Calculated properties

formula & space group & theory & volume [Å³/atom] \\
\hline
VMo3N4 & P-3m1 & HSE12s & 9 \\